First-principles data

Crystal, Symmetry, Functional, Result
Y₆Cu₅Al, Cmmm, r2SCAN, mean Bader charge (Y) 1.49 e; mean Bader charge (Cu) -1.51 e; mean Bader charge (Al) -1.39 e
Ni3SiB, C2/m, r2SCAN, mean Bader charge (Ni) -0.09 e; mean Bader charge (Si) 0.51 e; mean Bader charge (B) -0.24 e
BaAg5In, I-4m2, r2SCAN, mean Bader charge (Ba) 1.24 e; mean Bader charge (Ag) -0.30 e; mean Bader charge (In) 0.28 e
MgHfRhIr, F4̄3m, r2SCAN, mean Bader charge (Mg) 1.60 e; mean Bader charge (Hf) 1.75 e; mean Bader charge (Rh) -1.31 e; mean Bader charge (Ir) -2.04 e
Co2NiInC, P4/mmm, r2SCAN, mean Bader charge (Co) 0.26 e; mean Bader charge (Ni) 0.14 e; mean Bader charge (In) 0.52 e; mean Bader charge (C) -1.20 e
BaNi₂(AsO₄)₂, R3̄, r2SCAN+U, mean Bader charge (Ba) 1.70 e; mean Bader charge (Ni) 1.38 e; mean Bader charge (As) 2.77 e; mean Bader charge (O) -1.25 e
Ca2HfO4, Pbca, r2SCAN, mean Bader charge (Ca) 1.57 e; mean Bader charge (Hf) 2.66 e; mean Bader charge (O) -1.45 e
K₂Cu₂NpSe₄, C2/m, r2SCAN+rVV10, mean Bader charge (K) 0.80 e; mean Bader charge (Cu) 0.36 e; mean Bader charge (Np) 1.84 e; mean Bader charge (Se) -1.04 e
Ba₄InReO₈, Cmmm, r2SCAN, mean Bader charge (Ba) 1.55 e; mean Bader charge (In) 1.93 e; mean Bader charge (Re) 2.51 e; mean Bader charge (O) -1.33 e
PbBrCl, Pnma, r2SCAN+rVV10, mean Bader charge (Pb) 1.31 e; mean Bader charge (Br) -0.63 e; mean Bader charge (Cl) -0.68 e
Mg₂Pd₂In, Immm, r2SCAN, mean Bader charge (Mg) 1.56 e; mean Bader charge (Pd) -1.56 e; mean Bader charge (In) 0.00 e
RbLi₂TlBr₆, R3, r2SCAN+rVV10, mean Bader charge (Rb) 0.85 e; mean Bader charge (Li) 0.91 e; mean Bader charge (Tl) 1.16 e; mean Bader charge (Br) -0.64 e